Relaxed structures from a DFT study of these cases:
- tricarbonyl(trimethylenemethane)ruthenium adsorbed on a full inhibitor layer of 1,3-dimethylimidazol-2-ylidene (bound by IMe → C5H7N2* + ½ H2; 3.4 per nm²) on bare TiN(100)
- the reaction Ru(tmm)(CO)3 → Ru(tmm)(CO)2* + CO* (Ru(tmm)(CO)3 = tricarbonyl(trimethylenemethane)ruthenium) at a full inhibitor layer of 1,3-dimethylimidazol-2-ylidene (bound by IMe → C5H7N2* + ½ H2; 3.4 per nm²) on bare TiN(100)
- the reaction [C5H7N2]* + Ru(tmm)(CO)3 → [C5H7N2]Ru(tmm)(CO)2* + CO (Ru(tmm)(CO)3 = tricarbonyl(trimethylenemethane)ruthenium) at a full inhibitor layer of 1,3-dimethylimidazol-2-ylidene (bound by IMe → C5H7N2* + ½ H2; 3.4 per nm²) on bare TiN(100)
- tricarbonyl(trimethylenemethane)ruthenium adsorbed on a full inhibitor layer of 1,3-dimethylimidazol-2-ylidene (bound by IMe → C5H7N2* + ½ H2; 3.4 per nm²), less one molecule per cell, on bare TiN(100)
- the reaction Ru(tmm)(CO)3 → Ru(tmm)(CO)2* + CO* (Ru(tmm)(CO)3 = tricarbonyl(trimethylenemethane)ruthenium) at a full inhibitor layer of 1,3-dimethylimidazol-2-ylidene (bound by IMe → C5H7N2* + ½ H2; 3.4 per nm²), less one molecule per cell, on bare TiN(100)
- the reaction [C5H7N2]* + Ru(tmm)(CO)3 → [C5H7N2]Ru(tmm)(CO)2* + CO (Ru(tmm)(CO)3 = tricarbonyl(trimethylenemethane)ruthenium) at a full inhibitor layer of 1,3-dimethylimidazol-2-ylidene (bound by IMe → C5H7N2* + ½ H2; 3.4 per nm²), less one molecule per cell, on bare TiN(100)

They can include metastable forms and reference structures, such as a clean host or a free molecule. Learned potentials proposed many of the starting structures, and made any amorphous part.

A slab (C37H48N92O3RuTi80), relaxed in r2SCAN+rVV10 with the first 80 atoms held:
261
Lattice="13.3585 0 0 0 13.3585 0 0 0 27.5" pbc="T T F"
N 0 0 6
N 6.679 0 6
Ti 4.676 0.668 6
Ti 11.355 0.668 6
N 2.672 1.336 6
N 9.351 1.336 6
Ti 0.668 2.004 6
Ti 7.347 2.004 6
N 5.343 2.672 6
N 12.023 2.672 6
Ti 3.34 3.34 6
Ti 10.019 3.34 6
N 1.336 4.008 6
N 8.015 4.008 6
Ti 6.011 4.676 6
Ti 12.691 4.676 6
N 4.008 5.343 6
N 10.687 5.343 6
Ti 2.004 6.011 6
Ti 8.683 6.011 6
N 0 6.679 6
N 6.679 6.679 6
Ti 4.676 7.347 6
Ti 11.355 7.347 6
N 2.672 8.015 6
N 9.351 8.015 6
Ti 0.668 8.683 6
Ti 7.347 8.683 6
N 5.343 9.351 6
N 12.023 9.351 6
Ti 3.34 10.019 6
Ti 10.019 10.019 6
N 1.336 10.687 6
N 8.015 10.687 6
Ti 6.011 11.355 6
Ti 12.691 11.355 6
N 4.008 12.023 6
N 10.687 12.023 6
Ti 2.004 12.691 6
Ti 8.683 12.691 6
Ti 0 0 8.112
Ti 6.679 0 8.112
N 4.676 0.668 8.112
N 11.355 0.668 8.112
Ti 2.672 1.336 8.112
Ti 9.351 1.336 8.112
N 0.668 2.004 8.112
N 7.347 2.004 8.112
Ti 5.343 2.672 8.112
Ti 12.023 2.672 8.112
N 3.34 3.34 8.112
N 10.019 3.34 8.112
Ti 1.336 4.008 8.112
Ti 8.015 4.008 8.112
N 6.011 4.676 8.112
N 12.691 4.676 8.112
Ti 4.008 5.343 8.112
Ti 10.687 5.343 8.112
N 2.004 6.011 8.112
N 8.683 6.011 8.112
Ti 0 6.679 8.112
Ti 6.679 6.679 8.112
N 4.676 7.347 8.112
N 11.355 7.347 8.112
Ti 2.672 8.015 8.112
Ti 9.351 8.015 8.112
N 0.668 8.683 8.112
N 7.347 8.683 8.112
Ti 5.343 9.351 8.112
Ti 12.023 9.351 8.112
N 3.34 10.019 8.112
N 10.019 10.019 8.112
Ti 1.336 10.687 8.112
Ti 8.015 10.687 8.112
N 6.011 11.355 8.112
N 12.691 11.355 8.112
Ti 4.008 12.023 8.112
Ti 10.687 12.023 8.112
N 2.004 12.691 8.112
N 8.683 12.691 8.112
Ti 4.698 0.649 10.236
Ti 11.377 0.652 10.243
N 2.67 1.33 10.244
N 9.35 1.342 10.24
Ti 0.643 2.015 10.25
Ti 7.309 1.995 10.232
N 5.336 2.668 10.247
N 12.02 2.665 10.241
Ti 3.357 3.353 10.237
Ti 10.057 3.366 10.245
N 1.336 3.997 10.239
N 8.012 4.004 10.244
Ti 5.982 4.68 10.245
Ti 12.684 4.654 10.236
N 4.007 5.345 10.242
N 10.681 5.344 10.213
Ti 2.019 5.969 10.228
Ti 8.669 6.015 10.249
N 0.008 6.681 10.237
N 6.68 6.68 10.241
Ti 4.695 7.335 10.241
Ti 11.341 7.311 10.242
N 2.678 8.013 10.239
N 9.346 8.024 10.246
Ti 0.682 8.722 10.223
Ti 7.326 8.698 10.241
N 5.345 9.349 10.244
N 12.022 9.354 10.231
Ti 3.367 10.043 10.234
Ti 10.015 10.054 10.229
N 1.344 10.688 10.242
N 8.012 10.686 10.237
Ti 12.702 11.386 10.237
N 4.007 12.026 10.243
N 10.69 12.03 10.235
Ti 1.988 12.66 10.249
Ti 8.67 12.674 10.232
N 6.685 13.354 10.247
N 0.008 0.008 10.256
Ti 6.016 11.361 10.251
Ti 2.672 1.331 12.219
Ti 9.35 1.345 12.217
Ti 8.011 4.013 12.228
Ti 0.012 6.686 12.212
Ti 2.668 8.011 12.217
Ti 9.351 8.026 12.234
Ti 12.032 9.346 12.213
N 11.339 0.681 12.346
N 3.316 3.318 12.325
N 12.705 4.689 12.289
Ti 10.686 5.374 12.34
N 4.655 7.341 12.332
N 7.364 8.692 12.341
N 3.352 9.997 12.322
N 12.697 11.34 12.341
N 6.009 11.351 12.341
N 8.703 12.711 12.31
Ti 13.351 0.002 12.422
N 4.671 0.66 12.351
N 0.678 1.999 12.364
N 7.355 2.015 12.373
Ti 5.344 2.673 12.426
Ti 12.018 2.678 12.384
N 9.997 3.333 12.361
Ti 1.306 4.005 12.431
N 6.02 4.665 12.35
Ti 3.997 5.324 12.388
N 1.994 6.022 12.353
N 8.663 6.02 12.368
Ti 6.681 6.68 12.385
N 11.37 7.39 12.356
N 0.672 8.67 12.367
Ti 5.353 9.329 12.427
N 10.035 10.011 12.351
Ti 1.343 10.681 12.388
Ti 8.038 10.7 12.371
Ti 4.004 12.003 12.421
Ti 10.708 12.028 12.408
N 2.004 12.703 12.351
Ti 6.681 13.357 12.428
C 10.932 5.74 14.425
H 10.167 1.145 14.648
C 5.05 2.717 14.632
C 12.151 2.94 14.592
C 0.991 4.164 14.619
C 4.03 5.029 14.615
C 6.554 6.909 14.611
H 3.412 7.587 14.581
C 5.402 9.152 14.628
C 1.664 10.668 14.61
C 8.009 10.952 14.581
C 3.839 11.942 14.613
C 10.837 12.036 14.605
C 6.932 13.24 14.624
H 1.772 1.488 14.674
H 7.085 4.229 14.748
H 12.468 9.909 14.696
C 13.055 13.249 14.683
H 4.376 1.877 14.849
H 0.951 5.237 14.843
H 8.554 8.203 14.772
H 7.604 0.703 14.908
H 10.121 9.056 14.915
H 3.762 12.99 14.916
H 9.24 2.628 15.022
H 8.684 4.996 15.006
H 4.396 9.255 15.04
H 5.96 10.016 14.986
H 10.782 11.003 14.958
H 4.766 11.566 15.048
H 9.946 12.521 15.015
H 5.978 0.083 15.122
H 13.226 8.339 15.099
H 5.974 2.494 15.18
N 13.153 3.586 15.234
H 1.852 3.777 15.171
H 1.845 7.008 15.24
N 2.745 11.198 15.24
N 7.481 12.022 15.231
N 4.454 3.907 15.252
N 6.015 7.976 15.253
N 11.988 12.644 15.269
C 10.012 1.942 15.377
C 7.685 4.846 15.421
C 2.916 7.104 15.422
C 9.153 8.879 15.389
C 13.061 9.366 15.433
O 11.16 6.134 15.48
N 11.267 2.629 15.582
N 3.53 5.809 15.614
N 7.019 6.116 15.618
N 0.954 10.072 15.61
N 8.445 10.131 15.579
N 0.431 0.335 15.744
C 1.659 1.091 15.683
H 2.509 0.465 15.949
H 9.693 1.485 16.314
H 3.067 7.716 16.31
H 1.601 1.934 16.37
H 7.769 4.337 16.381
H 9.32 8.406 16.359
H 12.516 9.344 16.378
C 12.893 3.684 16.587
C 4.203 3.989 16.61
C 6.15 7.848 16.621
C 2.708 10.922 16.594
C 7.578 11.861 16.598
C 12.069 12.701 16.647
C 11.702 3.078 16.809
C 3.616 5.188 16.839
C 1.579 10.21 16.83
C 8.186 10.671 16.819
C 13.207 0.006 16.948
C 6.788 6.675 16.855
H 4.475 3.193 17.282
H 0.208 4.192 17.256
H 5.784 8.604 17.295
H 3.486 11.259 17.257
H 11.305 12.275 17.274
H 7.209 12.605 17.282
H 11.134 2.939 17.712
H 3.257 5.653 17.741
O 0.646 6.863 17.73
H 1.168 9.791 17.733
H 8.443 10.167 17.733
H 7.093 6.197 17.77
H 0.285 0.285 17.891
C 12.913 7.036 18.099
H 10.601 10.127 18.135
Ru 11.208 7.375 18.773
C 11.248 9.638 18.855
H 12.229 10.085 18.977
C 10.729 5.603 19.128
H 8.682 8.732 19.097
O 10.392 4.534 19.428
C 9.414 8.309 19.775
C 10.666 8.967 19.977
H 9.006 7.72 20.587
C 11.606 8.199 20.753
H 12.614 8.577 20.873
H 11.234 7.586 21.564

A slab (C37H48N92O3RuTi80), relaxed in r2SCAN+rVV10 with the first 80 atoms held:
261
Lattice="13.3585 0 0 0 13.3585 0 0 0 27.5" pbc="T T F"
N 0 0 6
N 6.679 0 6
Ti 4.676 0.668 6
Ti 11.355 0.668 6
N 2.672 1.336 6
N 9.351 1.336 6
Ti 0.668 2.004 6
Ti 7.347 2.004 6
N 5.343 2.672 6
N 12.023 2.672 6
Ti 3.34 3.34 6
Ti 10.019 3.34 6
N 1.336 4.008 6
N 8.015 4.008 6
Ti 6.011 4.676 6
Ti 12.691 4.676 6
N 4.008 5.343 6
N 10.687 5.343 6
Ti 2.004 6.011 6
Ti 8.683 6.011 6
N 0 6.679 6
N 6.679 6.679 6
Ti 4.676 7.347 6
Ti 11.355 7.347 6
N 2.672 8.015 6
N 9.351 8.015 6
Ti 0.668 8.683 6
Ti 7.347 8.683 6
N 5.343 9.351 6
N 12.023 9.351 6
Ti 3.34 10.019 6
Ti 10.019 10.019 6
N 1.336 10.687 6
N 8.015 10.687 6
Ti 6.011 11.355 6
Ti 12.691 11.355 6
N 4.008 12.023 6
N 10.687 12.023 6
Ti 2.004 12.691 6
Ti 8.683 12.691 6
Ti 0 0 8.112
Ti 6.679 0 8.112
N 4.676 0.668 8.112
N 11.355 0.668 8.112
Ti 2.672 1.336 8.112
Ti 9.351 1.336 8.112
N 0.668 2.004 8.112
N 7.347 2.004 8.112
Ti 5.343 2.672 8.112
Ti 12.023 2.672 8.112
N 3.34 3.34 8.112
N 10.019 3.34 8.112
Ti 1.336 4.008 8.112
Ti 8.015 4.008 8.112
N 6.011 4.676 8.112
N 12.691 4.676 8.112
Ti 4.008 5.343 8.112
Ti 10.687 5.343 8.112
N 2.004 6.011 8.112
N 8.683 6.011 8.112
Ti 0 6.679 8.112
Ti 6.679 6.679 8.112
N 4.676 7.347 8.112
N 11.355 7.347 8.112
Ti 2.672 8.015 8.112
Ti 9.351 8.015 8.112
N 0.668 8.683 8.112
N 7.347 8.683 8.112
Ti 5.343 9.351 8.112
Ti 12.023 9.351 8.112
N 3.34 10.019 8.112
N 10.019 10.019 8.112
Ti 1.336 10.687 8.112
Ti 8.015 10.687 8.112
N 6.011 11.355 8.112
N 12.691 11.355 8.112
Ti 4.008 12.023 8.112
Ti 10.687 12.023 8.112
N 2.004 12.691 8.112
N 8.683 12.691 8.112
Ti 4.698 0.649 10.236
Ti 11.377 0.652 10.244
N 2.669 1.33 10.244
N 9.35 1.342 10.24
Ti 7.309 1.995 10.231
N 5.336 2.668 10.247
N 12.02 2.665 10.242
Ti 3.358 3.353 10.238
Ti 10.058 3.367 10.246
N 1.336 3.997 10.239
N 8.013 4.004 10.245
Ti 5.983 4.681 10.249
Ti 12.683 4.654 10.237
N 4.007 5.345 10.243
N 10.681 5.344 10.215
Ti 2.019 5.969 10.229
N 0.007 6.681 10.238
N 6.68 6.68 10.243
Ti 4.695 7.333 10.244
Ti 11.34 7.31 10.241
N 2.678 8.013 10.239
N 9.346 8.024 10.241
Ti 0.682 8.722 10.223
Ti 7.325 8.695 10.241
N 5.344 9.349 10.242
N 12.022 9.354 10.231
Ti 3.366 10.043 10.234
Ti 10.015 10.053 10.227
N 1.343 10.688 10.241
N 8.012 10.686 10.231
Ti 6.016 11.362 10.25
Ti 12.702 11.386 10.238
N 4.007 12.026 10.242
N 10.689 12.031 10.234
Ti 8.669 12.675 10.23
N 6.684 13.355 10.249
N 0.008 0.008 10.256
Ti 0.642 2.015 10.251
Ti 8.67 6.015 10.252
Ti 1.987 12.66 10.251
Ti 2.671 1.33 12.218
Ti 9.35 1.343 12.217
Ti 8.014 4.011 12.227
Ti 0.01 6.686 12.211
Ti 2.666 8.011 12.214
Ti 9.357 8.029 12.228
Ti 12.031 9.347 12.211
N 11.338 0.68 12.348
N 3.317 3.318 12.325
N 12.704 4.69 12.294
Ti 10.684 5.373 12.349
N 4.654 7.343 12.339
N 7.362 8.694 12.336
N 3.351 9.998 12.322
N 10.034 10.011 12.346
N 12.695 11.339 12.342
N 6.009 11.353 12.338
N 8.702 12.711 12.309
Ti 13.347 0.001 12.42
N 4.671 0.66 12.351
N 0.677 1.998 12.366
N 7.355 2.014 12.374
Ti 5.343 2.67 12.422
Ti 12.016 2.679 12.384
N 9.998 3.33 12.362
Ti 1.307 4.003 12.424
N 6.022 4.664 12.353
Ti 3.999 5.324 12.387
N 1.993 6.022 12.357
N 8.664 6.02 12.371
Ti 6.688 6.684 12.391
N 11.371 7.39 12.36
N 0.67 8.67 12.372
Ti 5.349 9.327 12.417
Ti 1.345 10.682 12.386
Ti 8.032 10.703 12.357
Ti 4.007 12.005 12.415
Ti 10.705 12.026 12.403
N 2.004 12.704 12.352
Ti 6.685 13.357 12.435
C 10.853 5.691 14.447
H 8.552 8.335 14.449
C 5.044 2.703 14.629
C 12.153 2.938 14.599
C 1.002 4.15 14.617
H 7.124 4.311 14.595
C 4.025 5.018 14.622
C 6.546 6.904 14.63
H 3.405 7.577 14.604
C 5.396 9.162 14.622
C 1.673 10.682 14.615
C 7.997 10.941 14.563
C 3.852 11.951 14.61
C 10.822 12.024 14.601
C 6.952 13.236 14.643
H 10.152 1.146 14.681
H 1.752 1.474 14.678
H 12.468 9.948 14.714
C 13.042 13.234 14.684
H 4.377 1.86 14.847
H 0.96 5.225 14.833
H 7.633 0.693 14.924
H 10.753 10.99 14.95
H 3.776 13 14.911
H 9.254 2.653 15.028
H 4.392 9.282 15.034
H 5.968 10.019 14.974
H 4.778 11.576 15.047
H 9.935 12.518 15.009
H 13.214 8.375 15.111
H 10.117 8.907 15.137
H 6.005 0.082 15.152
H 5.974 2.489 15.169
N 13.165 3.574 15.237
H 1.862 3.763 15.17
H 1.838 6.991 15.239
N 2.757 11.211 15.241
N 7.498 12.007 15.237
N 4.441 3.888 15.254
N 5.979 7.978 15.264
C 9.042 8.804 15.305
N 11.977 12.622 15.268
C 10.011 1.957 15.397
H 8.62 4.897 15.411
C 2.908 7.086 15.44
C 13.06 9.402 15.45
C 7.537 4.788 15.486
O 10.991 6.037 15.536
N 8.414 10.087 15.537
N 11.277 2.626 15.597
N 3.521 5.791 15.627
N 6.899 6.075 15.647
N 0.96 10.099 15.622
N 0.419 0.313 15.748
C 1.647 1.07 15.685
H 2.499 0.444 15.94
H 8.873 8.162 16.167
H 9.678 1.526 16.341
H 7.3 4.161 16.345
H 3.058 7.698 16.33
H 1.592 1.909 16.378
H 12.518 9.392 16.394
C 12.92 3.659 16.592
C 4.178 3.955 16.609
C 5.98 7.807 16.617
C 2.719 10.949 16.597
C 7.603 11.813 16.601
C 12.062 12.667 16.646
C 11.728 3.059 16.823
C 3.592 5.154 16.845
C 1.586 10.246 16.841
C 8.182 10.6 16.794
C 6.575 6.602 16.892
C 13.199 13.33 16.95
H 4.442 3.152 17.275
H 0.252 4.145 17.26
H 5.553 8.546 17.274
H 3.498 11.292 17.257
H 11.297 12.233 17.267
H 7.255 12.55 17.304
H 11.164 2.911 17.727
H 6.437 5.955 17.75
H 8.422 10.048 17.688
H 3.246 5.613 17.756
H 1.162 9.863 17.753
H 0.282 0.242 17.894
O 10.862 8.001 18.028
C 9.851 7.49 18.26
O 9.103 3.822 18.657
C 8.789 4.936 18.682
Ru 8.27 6.723 18.91
H 6.479 8.934 19.445
H 5.55 6.656 19.896
C 7.419 8.592 19.863
H 8.148 9.365 20.078
C 6.515 6.378 20.31
C 7.427 7.415 20.67
H 6.548 5.441 20.853
C 8.742 6.951 21.026
H 9.514 7.683 21.229
H 8.836 6.011 21.555

A slab (C37H48N92O3RuTi80, net moment 0.8 μB), relaxed in r2SCAN+rVV10 with the first 80 atoms held:
261
Lattice="13.3585 0 0 0 13.3585 0 0 0 27.5" pbc="T T F"
N 0 0 6
N 6.679 0 6
Ti 4.676 0.668 6
Ti 11.355 0.668 6
N 2.672 1.336 6
N 9.351 1.336 6
Ti 0.668 2.004 6
Ti 7.347 2.004 6
N 5.343 2.672 6
N 12.023 2.672 6
Ti 3.34 3.34 6
Ti 10.019 3.34 6
N 1.336 4.008 6
N 8.015 4.008 6
Ti 6.011 4.676 6
Ti 12.691 4.676 6
N 4.008 5.343 6
N 10.687 5.343 6
Ti 2.004 6.011 6
Ti 8.683 6.011 6
N 0 6.679 6
N 6.679 6.679 6
Ti 4.676 7.347 6
Ti 11.355 7.347 6
N 2.672 8.015 6
N 9.351 8.015 6
Ti 0.668 8.683 6
Ti 7.347 8.683 6
N 5.343 9.351 6
N 12.023 9.351 6
Ti 3.34 10.019 6
Ti 10.019 10.019 6
N 1.336 10.687 6
N 8.015 10.687 6
Ti 6.011 11.355 6
Ti 12.691 11.355 6
N 4.008 12.023 6
N 10.687 12.023 6
Ti 2.004 12.691 6
Ti 8.683 12.691 6
Ti 0 0 8.112
Ti 6.679 0 8.112
N 4.676 0.668 8.112
N 11.355 0.668 8.112
Ti 2.672 1.336 8.112
Ti 9.351 1.336 8.112
N 0.668 2.004 8.112
N 7.347 2.004 8.112
Ti 5.343 2.672 8.112
Ti 12.023 2.672 8.112
N 3.34 3.34 8.112
N 10.019 3.34 8.112
Ti 1.336 4.008 8.112
Ti 8.015 4.008 8.112
N 6.011 4.676 8.112
N 12.691 4.676 8.112
Ti 4.008 5.343 8.112
Ti 10.687 5.343 8.112
N 2.004 6.011 8.112
N 8.683 6.011 8.112
Ti 0 6.679 8.112
Ti 6.679 6.679 8.112
N 4.676 7.347 8.112
N 11.355 7.347 8.112
Ti 2.672 8.015 8.112
Ti 9.351 8.015 8.112
N 0.668 8.683 8.112
N 7.347 8.683 8.112
Ti 5.343 9.351 8.112
Ti 12.023 9.351 8.112
N 3.34 10.019 8.112
N 10.019 10.019 8.112
Ti 1.336 10.687 8.112
Ti 8.015 10.687 8.112
N 6.011 11.355 8.112
N 12.691 11.355 8.112
Ti 4.008 12.023 8.112
Ti 10.687 12.023 8.112
N 2.004 12.691 8.112
N 8.683 12.691 8.112
Ti 4.699 0.649 10.238
Ti 11.377 0.653 10.243
N 2.67 1.33 10.245
N 9.35 1.342 10.241
Ti 7.309 1.994 10.233
N 5.336 2.668 10.249
N 12.02 2.665 10.243
Ti 3.357 3.352 10.238
Ti 10.056 3.365 10.246
N 1.336 3.997 10.239
N 8.012 4.004 10.246
Ti 5.982 4.679 10.246
Ti 12.683 4.654 10.236
N 4.006 5.344 10.243
N 10.681 5.344 10.213
Ti 2.018 5.968 10.228
N 0.007 6.681 10.237
N 6.679 6.68 10.241
Ti 4.695 7.334 10.24
Ti 11.34 7.312 10.241
N 2.678 8.013 10.24
N 9.345 8.024 10.245
Ti 0.682 8.722 10.222
Ti 7.325 8.697 10.239
N 5.344 9.349 10.242
N 12.022 9.354 10.23
Ti 3.367 10.043 10.233
Ti 10.015 10.053 10.228
N 1.344 10.688 10.239
N 8.012 10.686 10.234
Ti 6.016 11.363 10.25
Ti 12.702 11.386 10.236
N 4.007 12.027 10.244
N 10.689 12.031 10.234
Ti 1.988 12.661 10.249
Ti 8.669 12.674 10.232
N 0.008 0.009 10.257
Ti 0.642 2.016 10.251
Ti 8.668 6.015 10.25
N 6.684 13.354 10.252
Ti 2.671 1.332 12.221
Ti 9.349 1.345 12.219
Ti 8.011 4.014 12.231
Ti 0.012 6.687 12.211
Ti 2.668 8.011 12.217
Ti 9.349 8.025 12.235
Ti 12.034 9.347 12.213
N 11.339 0.681 12.346
N 3.316 3.318 12.325
N 12.704 4.689 12.292
Ti 10.684 5.372 12.334
N 4.654 7.341 12.33
N 7.363 8.692 12.338
N 3.351 9.998 12.319
N 10.035 10.012 12.343
N 12.697 11.341 12.339
N 6.009 11.35 12.34
N 2.003 12.704 12.349
N 8.703 12.709 12.309
Ti 13.349 0.003 12.426
N 4.672 0.659 12.354
N 0.677 1.999 12.366
N 7.354 2.013 12.378
Ti 5.345 2.67 12.431
Ti 12.017 2.677 12.389
N 9.998 3.334 12.363
Ti 1.305 4.004 12.434
N 6.02 4.665 12.35
Ti 3.997 5.324 12.392
N 1.994 6.022 12.353
N 8.664 6.02 12.372
Ti 6.68 6.682 12.389
N 11.37 7.389 12.355
N 0.673 8.67 12.363
Ti 5.351 9.331 12.425
Ti 1.344 10.683 12.386
Ti 8.038 10.696 12.367
Ti 4.004 12.005 12.424
Ti 10.707 12.028 12.406
Ti 6.685 13.35 12.443
C 10.967 5.729 14.426
C 5.053 2.719 14.633
C 12.149 2.943 14.601
C 0.998 4.153 14.62
C 4.026 5.029 14.617
C 6.537 6.915 14.612
H 3.399 7.587 14.589
C 5.387 9.159 14.618
H 12.451 9.959 14.65
C 1.657 10.681 14.596
C 8.022 10.917 14.571
C 3.833 11.946 14.615
C 10.822 12.043 14.597
C 6.949 13.203 14.646
H 10.156 1.176 14.66
H 1.783 1.452 14.692
H 7.109 4.25 14.733
C 13.044 13.248 14.688
H 8.554 8.13 14.792
H 10.108 9.022 14.773
H 7.623 0.664 14.933
H 4.386 1.875 14.856
H 0.978 5.223 14.856
H 3.759 12.995 14.917
H 4.38 9.271 15.026
H 5.951 10.02 14.974
H 10.75 11.016 14.962
H 9.933 12.543 14.992
H 9.222 2.651 15.052
H 8.689 5.026 15.082
H 13.18 8.377 15.083
H 4.757 11.567 15.052
H 5.998 0.043 15.151
H 5.982 2.504 15.175
N 13.153 3.591 15.238
H 1.856 3.746 15.163
H 1.831 7.005 15.248
N 5.987 7.981 15.245
N 2.733 11.207 15.234
N 7.504 11.978 15.241
N 4.45 3.906 15.253
C 9.188 8.838 15.333
N 11.973 12.642 15.266
C 10.002 1.968 15.395
C 7.671 4.861 15.443
C 2.903 7.1 15.429
C 13.028 9.412 15.399
O 11.237 6.113 15.471
N 8.478 10.085 15.548
N 11.256 2.66 15.592
N 3.518 5.804 15.616
N 6.984 6.122 15.626
N 0.928 10.099 15.589
C 1.649 1.074 15.705
N 0.417 0.323 15.756
H 2.491 0.448 15.997
H 9.694 1.502 16.331
H 3.054 7.709 16.319
H 9.456 8.409 16.3
H 12.47 9.405 16.342
H 1.583 1.929 16.377
H 7.715 4.341 16.398
C 12.886 3.721 16.587
C 4.192 3.983 16.609
C 6.096 7.851 16.616
C 2.675 10.942 16.591
C 7.634 11.8 16.606
C 12.048 12.687 16.644
C 11.687 3.133 16.813
C 3.599 5.179 16.839
C 1.535 10.243 16.818
C 8.251 10.608 16.801
C 6.728 6.678 16.859
C 13.187 13.345 16.955
H 0.195 4.248 17.247
H 4.463 3.186 17.28
H 5.723 8.608 17.283
H 3.445 11.279 17.263
H 11.284 12.243 17.261
H 7.279 12.536 17.307
H 11.107 3.023 17.713
H 3.23 5.639 17.74
H 1.087 9.851 17.717
H 8.555 10.086 17.694
H 7.031 6.203 17.775
O 0.65 6.734 17.755
H 0.268 0.249 17.902
C 13.049 7.287 18.123
O 9.61 5.974 18.162
C 10.351 6.85 18.358
Ru 11.566 8.208 18.757
H 12.506 10.92 19.16
H 10.059 10.616 19.361
C 12.634 9.979 19.687
C 10.234 9.674 19.871
H 0.278 9.774 20.048
H 9.374 9.232 20.36
C 11.531 9.446 20.425
C 11.745 8.133 20.964
H 12.735 7.866 21.31
H 10.919 7.625 21.447
